Computed values

With r2SCAN meta-GGA, we obtain for cubic Pd2AuBi (space group Fm-3m) a net magnetization of 0.00 μB per atom. Calculations on TaNi3 (space group Cmcm) with r2SCAN meta-GGA yield a net magnetization of 0.00 μB per atom. Calculations on orthorhombic V4Co2Ni3Si3 (space group Amm2) with r2SCAN meta-GGA yield a net magnetization of 0.11 μB per atom. With r²SCAN+rVV10, we obtain for hexagonal BaAl(BO3)F2 (barium aluminum borate difluoride) (space group P6_3/m) a net magnetization of 0.00 μB per atom. Calculations on Rb2KFeF5 (space group Fmmm) with r²SCAN+U yield a net magnetization of 0.00 μB per atom. With r2SCAN meta-GGA, we obtain for cubic MoBe22 (space group Fd-3m) a net magnetization of 0.00 μB per atom. Calculations on trigonal BaLa2Cr2TiO9 (space group P-3m1) with r²SCAN+U yield a net magnetization of 0.00 μB per atom. Calculations on monoclinic La2MgSnO6 (space group P2_1/c) with DFT (PBE) yield a net magnetization of 0.00 μB per atom. With r2SCAN meta-GGA, we obtain for trigonal Be15Al2Si2C11 (space group P3m1) a net magnetization of 0.00 μB per atom. Calculations on orthorhombic NaBaSb (space group Pnma) with r2SCAN meta-GGA yield a net magnetization of 0.00 μB per atom. Calculations on monoclinic Ca2C3 (space group C2/m) with r2SCAN meta-GGA yield a net magnetization of 0.00 μB per atom. With r²SCAN+rVV10, we obtain for Sn2P2S6 (space group Cc) a net magnetization of 0.00 μB per atom. Calculations on orthorhombic VOF (vanadium(III) oxyfluoride) (space group Pnma) with r²SCAN+U yield a net magnetization of 0.67 μB per atom. With r2SCAN meta-GGA, we obtain for trigonal SrIr2P2 (space group P3_221) a net magnetization of 0.00 μB per atom. Calculations on ScCoGe2 (space group Immm) with r2SCAN meta-GGA yield a net magnetization of 0.00 μB per atom. With r2SCAN meta-GGA, we obtain for tetragonal MgPt2O4 (space group I4_1) a net magnetization of 0.00 μB per atom. Calculations on orthorhombic KMnWBr6 (space group P222_1) with r²SCAN+U+rVV10 yield a net magnetization of 0.00 μB per atom. Calculations on Li2NiMnO4 (space group P2/m) with r²SCAN+U yield a net magnetization of 0.00 μB per atom. Calculations on La2NiH6 (space group P21/m) with r2SCAN meta-GGA yield a net magnetization of 0.00 μB per atom. Calculations on Tl2CdSiS4 (space group I-42m) with r²SCAN+rVV10 yield a net magnetization of 0.00 μB per atom. Calculations on trigonal SnH4 (tin(IV) hydride) (space group P-3m1) with rev-vdW-DF2 yield a net magnetization of 0.00 μB per atom. Calculations on tetragonal Gd2PtHfO4 (space group P4/mmm) with DFT (PBE) yield a net magnetization of 0.00 μB per atom. With DFT (PBE), we obtain for lacunar spinel GaTa4Se8 a net magnetization of 0.00 μB per atom. With DFT (PBE), we obtain for monoclinic NaBaUTe3 (space group C2/m) a net magnetization of 0.00 μB per atom.